Computed values

We ran r²SCAN+rVV10 on V3S(101) (I-42m)/ScNbO4(010) (P2/c) and found that its shortest distance across is 1.86 Å and its interface dipole is 0.29 eV.
We ran r²SCAN+rVV10 on V2AlC(0001) (P63/mmc)/BAs(110) (F-43m) and found that its shortest distance across is 2.10 Å and its interface dipole is 0.20 eV.
When P4/mmm CoPt(001) on F-43m ZnTe(100) is calculated with r²SCAN+rVV10, the shortest distance across is 2.51 Å and the interface dipole is -0.55 eV.
When LaMg(111) (Pm-3m)/ZnSnF6(01-12) (R-3) is calculated with r²SCAN+rVV10, the shortest distance across is 1.95 Å and the interface dipole is -2.22 eV.
When TaB(001) (Cmcm)/InGaSb2(100) (P-4m2) [zincblende (110)] is calculated with r²SCAN+rVV10, the shortest distance across is 2.09 Å and the interface dipole is -1.07 eV.
We ran r²SCAN+rVV10 on Cu2SnTe3(010) (Imm2)/SiC(110) (F-43m) and found that its shortest distance across is 1.93 Å and its interface dipole is 0.10 eV.
When HfH2(101) (I4/mmm)/BaSe3(100) (P-421m) is calculated with r²SCAN+rVV10, the shortest distance across is 2.40 Å and the interface dipole is -1.89 eV.
We ran r²SCAN+rVV10 on Ni3B(011) (Pnma)/GeTe(11-20) (R3m) and found that its shortest distance across is 2.28 Å and its interface dipole is 0.17 eV.
When LaSn3(110) (Pm-3m)/InP(110) (F-43m) is calculated with r²SCAN+rVV10, the shortest distance across is 2.83 Å and the interface dipole is -1.36 eV.
When LuMg(110) (Pm-3m)/Te(10-10) (P3121) is calculated with r²SCAN+rVV10, the shortest distance across is 2.69 Å and the interface dipole is -0.87 eV.
When IrO2(101) (P42/mnm)/TiO2(101) (P42/mnm) is calculated with r²SCAN+rVV10, the shortest distance across is 1.97 Å and the interface dipole is -0.31 eV.
When ScB2(0001) (P6/mmm)/MoS2(0001) (R3m) is calculated with r²SCAN+rVV10, the shortest distance across is 2.58 Å and the interface dipole is -0.80 eV.
We ran r²SCAN+rVV10 on HfTe3(10-1) (P21/m)/ZnF2(100) (P42/mnm) and found that its shortest distance across is 2.11 Å and its interface dipole is -0.47 eV.
We ran r²SCAN+rVV10 on Fm-3m LaTe(100) on Pc Ag2ZnSiS4(010) and found that its shortest distance across is 2.73 Å and its interface dipole is -1.39 eV.
We ran r²SCAN+rVV10 on PtGe2(010) (Pnnm)/BaSrTi2O6(110) (I4mm) [perovskite (100)] and found that its shortest distance across is 1.88 Å and its interface dipole is 0.80 eV.
We ran r²SCAN+rVV10 on CoSi2(111) (Fm-3m)/MgCN2(01-12) (R-3m) and found that its shortest distance across is 1.93 Å and its interface dipole is 1.49 eV.
When V3Ge(111) (Pm-3n)/CrGeTe3(0001) (R-3) is calculated with r²SCAN+rVV10, the shortest distance across is 2.58 Å and the interface dipole is -0.84 eV.
When Fd-3m LaMg2(100) on C2/m BiSe2(10-1) is calculated with r²SCAN+rVV10, the shortest distance across is 2.47 Å and the interface dipole is -1.54 eV.
When AlTi4N3(0001) (P63/mmc)/NaRhO2(0001) (R-3m) is calculated with r²SCAN+rVV10, the shortest distance across is 3.39 Å and the interface dipole is 3.00 eV.
We ran r²SCAN+rVV10 on P4/mmm FePt(100) on P42/nmc HfO2(001) and found that its shortest distance across is 1.98 Å and its interface dipole is -0.59 eV.
When Ni3C(01-12) (R-3c)/Ga2O3(10-11) (R-3c) is calculated with r²SCAN+rVV10, the shortest distance across is 1.86 Å and the interface dipole is -1.02 eV.
When TaO2(100) (P42/mnm)/Mg2Sn(111) (Fm-3m) is calculated with r²SCAN+rVV10, the shortest distance across is 1.96 Å and the interface dipole is 1.73 eV.
When Pt2Si(100) (I4/mmm)/CuFeO2(01-12) (R-3m) is calculated with r²SCAN+rVV10, the shortest distance across is 1.72 Å and the interface dipole is 0.35 eV.
We ran r²SCAN+rVV10 on Tb(10-10) (P63/mmc)/InGaP2(001) (P-4m2) [zincblende (100)] and found that its shortest distance across is 2.69 Å and its interface dipole is -1.17 eV.
When BaTiO3(100) (Amm2)/PbSe(100) (Fm-3m) is calculated with r²SCAN+rVV10, the shortest distance across is 3.33 Å.
When ThSe(100) (Fm-3m)/CdP2(100) (Pna21) is calculated with r²SCAN+rVV10, the shortest distance across is 2.78 Å and the interface dipole is -0.81 eV.
We ran r²SCAN+rVV10 on P4/mmm BaNb4O6(001) on P-4m2 AlGaAs2(100) [zincblende (110)] and found that its shortest distance across is 2.75 Å and its interface dipole is -1.91 eV.
When I4/mmm TaNi2(110) on F-43m AlAs(110) is calculated with r²SCAN+rVV10, the shortest distance across is 2.32 Å and the interface dipole is 0.30 eV.
We ran r²SCAN+rVV10 on Au(100) (Fm-3m)/NdSF(001) (P4/nmm) and found that its shortest distance across is 2.50 Å and its interface dipole is 0.16 eV.
When C(100) (Fd-3m)/ZnCr2O4(100) (Fd-3m) is calculated with r²SCAN+rVV10, the shortest distance across is 1.34 Å.
We ran r²SCAN+rVV10 on LaCu2(0001) (P6/mmm)/SrO2(001) (I4/mmm) and found that its shortest distance across is 2.31 Å and its interface dipole is 0.29 eV.
We ran r²SCAN+rVV10 on Ra(100) (Im-3m)/CaZnF4(001) (I41/a) and found that its shortest distance across is 2.61 Å and its interface dipole is -0.80 eV.